Calculated properties

TASK on r2SCAN geometries gives ZnSe (F-43m) with Al on 6.25% of the Zn sites (1.4×10²¹ cm⁻³) (periodic array of neutral dopants, at the undoped r2SCAN lattice, no spin-orbit coupling) (remark: the same calculation in HSE06 missed its lab check) a Moss–Burstein shift from rigid-band filling of the pure host to the same electron concentration of 1.339 eV, a rigid-band electron optical effective mass of the undoped host at equal carrier density of 0.431 m_e and an unscreened plasma energy of the undoped host in the rigid-band approximation at the same electron concentration of 2.10 eV.
r2SCAN predicts that bulk InSb (F-43m) in which 3.12% of the antimony sites are occupied by carbon (impurity density 4.5×10²⁰ cm⁻³) (regular array of uncharged dopant atoms, r2SCAN+rVV10-optimized cell of the undoped host, spin-orbit effects omitted) (remark: the same calculation in HSE06 missed its lab check) has a BM shift (undoped host, RBA, same hole density p) of 0.404 eV, an optical m* (undoped host, RBA, same hole density p) of 0.375 m_e and an unscreened plasma energy of the undoped host in the rigid-band approximation at the same hole concentration of 1.29 eV.